Simulation summary

According to PBEsol on r2SCAN geometries, Fe on Pd's site in Pd2Si (P-62m) (the lowest of the inequivalent sites, rich limits set by the pure elements or spontaneous vacancies, ignoring other compounds) (remark: not checked against measurements) has a Fe impurity formation energy in the Pd-rich limit, referenced to bulk Fe of 1.48 eV and a Fe impurity formation energy in the Si-rich limit, referenced to bulk Fe of 0.33 eV.

At the r2SCAN level, an O atom (bonded to 1 In, 1 Ga and 2 Zn; 3.56 Å from the defect) at interstitial H (charge -1; as a hydroxyl; nearest metals In at 2.7 Å, Zn at 2.7 Å, Zn at 2.7 Å, Ga at 2.9 Å and Zn at 3.0 Å) in amorphous indium gallium zinc oxide with an atomic ratio of In:Ga:Zn = 2:1:2 (remark: not checked against measurements; a learned potential made the glass; metals trap two of the electrons, and in HSE06 such forms are almost never as stable as charge +1; includes a lasting rearrangement of the glass; without the cell's charged background, about 0.2 eV higher per unit of positive charge; with the core hole its sign may differ) shows an O 1s binding energy shift in the initial-state approximation, relative to the O mean in the pristine film of 0.04 eV and an initial-state oxygen 1s core-electron binding energy minus that of the same atom without the defect of -0.35 eV.

At the G0W0@ωB97X-D3(BJ)//ωB97X-D3(BJ) level, gaseous SnH(OMe) (name: hydrido(methoxo)tin) (remark: not checked against measurements) shows a binding energy of occupied level 2, counted from the highest, with levels of like energy grouped of 10.5 eV, a binding energy of occupied level 3, counted from the highest, with levels of like energy grouped of 13.5 eV, a binding energy of occupied level 4, counted from the highest, with levels of like energy grouped of 14.9 eV, a binding energy of occupied level 5, counted from the highest, with levels of like energy grouped of 15.1 eV, a binding energy of occupied level 6, counted from the highest, with levels of like energy grouped of 16.5 eV and a binding energy of occupied level 7, counted from the highest, with levels of like energy grouped of 21.8 eV.

According to LAK on r2SCAN geometries, an O atom (bonded to 1 Ga and 2 Zn at 1.83 to 1.94 Å) in amorphous oxide of Ga and Zn in the atomic ratio 1:2 (defect-free, quenched sample 6) (remark: such values missed their lab check; a learned potential made the glass) has a ¹⁷O quadrupole coupling constant (C_Q) of 4.28 MHz.

According to r2SCAN ΔSCF on r2SCAN+rVV10 geometries, an N atom (in C6H18N3Zr; bonded to 2 C and Zr, and to Ti of the surface; one of 2 alike) of the adsorbed product of the step Zr(NMe2)4 → Zr(NMe2)3* + NMe2* on clean (100) surface of TiN (coverage 0.86 per nm²) (remark: its lab check passed, but had no case like this; the program warned about the relaxation's electronic state; the product may have lower forms; the hole is probably overscreened in this small cell) has an EB(N 1s) (EF = 0, calibrated to one experimental line) of 399.14 eV, an EB(N 1s) − EB(substrate N 1s) of 1.92 eV and a N 1s core-level shift from the substrate line (final-state part only) of 1.11 eV.

At the optB88-vdW on rev-vdW-DF2 geometries level, an ordered monolayer of the thiol C11H22S (R-SH → RS* + ½ H2, R = undec-10-enyl) on bare Co(0001) (5.44 molecules per nm², 2 per cell) (remark: not checked against measurements; uncertain by about 0.2 μB) shows a change in slab spin moment due to the molecular overlayer (ferromagnetic state) of -0.5 μB per molecule.

At the r2SCAN on HSE06 geometries level, the calcium–gallium complex (Ca_Al–Ga_Al) in aluminum nitride (charge +1, spin 1, about C1 symmetry, nucleus: Al with 4 N at 1.85 to 1.93 Å, 1.93 Å from the atom with the most spin) shows a ²⁷Al CQ of 8.46 MHz and a net spin within the atom's Voronoi cell of -0.003 electrons.

At the HSE06 level, an O vacancy near the interface of HfO2/SiO2 on Si(001) (model 2) (1.1 Å into the amorphous HfO2 from interface 3, the second interface of SiO2 with HfO2, at a site bonded to 2 Hf + 1 Si) (remark: one site in one model; includes a wider rearrangement of the stack; not converged with the cell's size; a lower structure may be missing; this method missed its lab check) shows a +2/0 trap level above the silicon valence band edge of 0.71 eV, a (+2/0) charge transition level below the CBM of Si of 0.42 eV, an ε(+2/0) − E_VBM, a-HfO₂ of 3.53 eV, a conduction band minimum of amorphous HfO₂ minus the (+2/0) charge transition level of 2.02 eV, an ε(+2/0) − E_VBM, a-SiO₂ of 4.29 eV and a conduction band minimum of amorphous SiO₂ minus the (+2/0) charge transition level of 3.18 eV.

At the r2SCAN level, an O atom (bonded to 3 In and 1 Ga; 2.38 Å from the defect) at an O vacancy holding two H (charge +2; as one H on metal and a hydroxyl; the missing O was bonded to 2 In and 1 Ga; nearest metals Ga at 1.8 Å, In at 2.0 Å, In at 2.3 Å, In at 3.2 Å and In at 3.5 Å) in amorphous In-Ga-Zn oxide (In:Ga:Zn = 10:1:1) (remark: not checked against measurements; a learned potential made the glass; without the cell's charged background, about 0.2 eV higher per unit of positive charge; with the core hole its sign may differ) shows an O 1s binding energy shift in the initial-state approximation, relative to the O mean in the pristine film of 0.93 eV and an initial-state oxygen 1s core-electron binding energy minus that of the same atom without the defect of 0.65 eV.

At the harmonic transition-state theory on rev-vdW-DF2 level, the transfer of the cyclo[CCHCHCHCH] ligand from adsorbed Rh(cyclo[CCHCHCHCH])(C₂H₄)₂ to the Al/Rh-terminated RhAl(110) surface to leave adsorbed Rh(C₂H₄)₂ (remark: this method missed its lab check on barriers; an adsorbate's ring lies on the surface, and has nearly left its metal) shows a log10 kf(200 °C) in s⁻¹ of 8.2, a log10 kf(300 °C) in s⁻¹ of 9.0 and a log10 kf(400 °C) in s⁻¹ of 9.7.

According to rev-vdW-DF2, a single Si adatom on Si(100)-(2×1), with one H on each dimer atom (remark: not checked against measurements; the adatom is metastable, as it's lower once it enters or rearranges the surface; it has partly or wholly broken a bond of the surface) has an adatom binding energy relative to the free atom (negative = bound) of -2.852 eV.

According to rev-vdW-DF2, Si₃H₈* dissociation to SiH₃SiHSiH₃* + H* over Si-precovered, Si-terminated NbSi₂(101̄2) (13.7 adatoms/nm²) (1.53 nm² cell) (remark: not checked against measurements; the layer has a lower arrangement that the search missed) has a reaction energy at infinite separation of the adsorbed species of -0.95 eV.

According to RPBE ΔSCF on r2SCAN+rVV10 geometries, a Cl atom (in C2H6ClSi; bonded to Si, and to Ti of the surface) of reacted SiMe2Cl2 (split into C2H6ClSi (on Si and Ti) and Cl (on Ti)) on clean C54-TiSi₂(001) slab (coverage 0.64 per nm²) (remark: not checked against measurements; the thin slab distorts; the surface is metastable, as it has a lower form; other products may be lower) has a core-level Cl 2p3/2 binding-energy shift (relative to Cl bonded to Si in gaseous SiMe2Cl2, after adding the adsorbate-free surface's work function) of -2.07 eV.

According to r2SCAN with half a core hole, an O atom (neighbours Zn at 2.09 Å (which has 4 O), In at 2.11 Å (5 O), In at 2.16 Å (5 O), In at 2.21 Å (6 O)) in amorphous oxide of In and Zn in the atomic ratio 5:1 (defect-free, quenched sample 6, 1 eV broadening, energy scale calibrated to ZnO's measured peak) (remark: not checked against measurements; a learned potential made the glass) has a cross section at the 1st of 2 maxima in the O K-edge NEXAFS spectrum of 0.99 Mb and an O K-edge XAS intensity at the top of peak 2 of 2 (as a cross section) of 1.19 Mb.

According to HSE06 on r2SCAN geometries, an H atom (of a hydroxyl; nearest O at 0.980 and 1.81 Å; its O has In at 2.20 Å (which has 6 O), In at 2.32 Å (6 O)) at interstitial H (charge -1; as a hydroxyl; nearest metals In at 2.5 Å, In at 2.7 Å, In at 2.8 Å, In at 3.2 Å and In at 3.3 Å) in amorphous indium gallium zinc oxide with an atomic ratio of In:Ga:Zn = 4:1:1 (remark: such values missed their lab check, which had only other elements; a learned potential made the glass; metals trap two of the electrons, and in HSE06 such forms are almost never as stable as charge +1; includes a lasting rearrangement of the glass) has a nuclear quadrupole coupling constant C_Q of ²H of 0.250 MHz and an asymmetry ηQ of the quadrupole coupling tensor of 0.11.

At the r2SCAN+rVV10//rev-vdW-DF2 level, the bond scission of adsorbed AlH(CH₃) that gives AlH* and CH₃* on the Al-terminated (101̄1) surface of Ni₂Al₃ (remark: this method puts whole depositions too far uphill) shows a reaction energy at infinite separation of the adsorbed species of -0.16 eV.

According to r2SCAN+rVV10, the band of the bend of OH bonded to Ga and Si (one mode per cell) at the reacting site after the step O-SiMe3* + GaMe3 → O-GaMe2* + SiMe4 (earlier: SiMe3(NMe2) binds at O-H and loses NMe2 as HNMe2) on α-cristobalite SiO₂(101) slab bearing 4.9 single silanols (≡Si-OH) per square nanometer of surface (1.6 nm² cell) (remark: such values missed their lab check in r2SCAN+rVV10; the product may have lower forms) has a harmonic vibrational frequency of 1087 cm⁻¹ and a harmonic frequency with H replaced by D of 814 cm⁻¹.

At the rev-vdW-DF2 level, a bilayer of HfSSe (S-Hf-Se from the bottom) in AbC CaB stacking (sites lettered from the bottom, anions in capitals) (remark: not checked against measurements; sensitive to the choice of valence shells) shows a relative stacking energy (AbC AbC taken as zero) of 79.13 meV per unit cell and an interlayer spacing d (between the facing atomic planes) of 3.571 angstrom.

According to ωB97M-V//ωB97X-D3(BJ), the gas-phase dissociation FeCpEt(CO)2⁺ → FeCp(CO)2⁺ + C2H5 (remark: not checked against measurements) has a dissociation energy D_0 of 1.33 eV.

According to RPBE, diffusion of the Si vacancy along the (103)[010] symmetric tilt grain boundary in C11b WSi2 (remark: not checked against measurements) has a migration barrier in the easiest direction minus the bulk's, plus the segregation energy of -0.59 eV.

According to HSE06, the vacancy–vacancy complex (V_Ge–V_Ge) in germanium (in its lowest form at each charge) (remark: the spin is unsure) has a (0/-2) charge transition level above the VBM at -1.5% hydrostatic volume change of 0.171 eV, a (0/-2) charge transition level above the VBM at +1.5% hydrostatic volume change of 0.187 eV, a charge transition level ε(0/-2) relative to the VBM at -2% biaxial strain in the (001) plane, most favorable defect orientation of 0.086 eV, a charge transition level ε(0/-2) relative to the VBM at +2% biaxial strain in the (001) plane, most favorable defect orientation of 0.028 eV, a Fermi level above EV at which the stable charge state changes between 0 and -2, for the lowest-energy defect orientation at -1% strain under uniaxial stress along [110] of 0.129 eV and a Fermi level above EV at which the stable charge state changes between 0 and -2, for the lowest-energy defect orientation at +1% strain under uniaxial stress along [110] of 0.152 eV.

According to r2SCAN, a Zn atom (bonded to 3 O and 1 H; to 4 O without the defect; 2.06 Å from the defect) at an O vacancy holding two H (charge +2; as one H on metal and a hydroxyl; the missing O was bonded to 1 Ga and 2 Zn; nearest metals Ga at 1.7 Å, Zn at 2.1 Å, Zn at 2.1 Å, Zn at 2.9 Å and Zn at 3.8 Å) in amorphous Ga-Zn oxide (Ga:Zn = 1:1) (remark: such values missed their lab check; a learned potential made the glass) has a zinc-67 quadrupolar coupling C_Q of 39.0 MHz and an asymmetry ηQ of the quadrupole coupling tensor of 0.30.

At the r2SCAN+rVV10//rev-vdW-DF2 level, the reaction WBr5(g) + 5/8 Si2H6(g) → W(s) + 5/4 SiBr4(g) + 15/8 H2(g) (remark: this method missed its lab check, putting depositions too far uphill) shows a reaction energy (electronic) of -3.00 eV, a reaction Gibbs energy at 200 °C with all gaseous species at partial pressures of 1 bar of -3.69 eV, a reaction Gibbs energy at 300 °C with all gaseous species at partial pressures of 1 bar of -3.82 eV and a reaction Gibbs energy at 400 °C with all gaseous species at partial pressures of 1 bar of -3.95 eV.

At the DD-PBE0 on HSE06 geometries level, Ag on Ga's site in wurtzite GaN (P63mc) (charge -1, spin 1/2, about C3v symmetry, nucleus: Ag with 4 N at 2.14 to 2.20 Å, part of the defect, 2.14 Å from the atom with the most spin) shows a net spin within the atom's Voronoi cell of 0.318 electrons.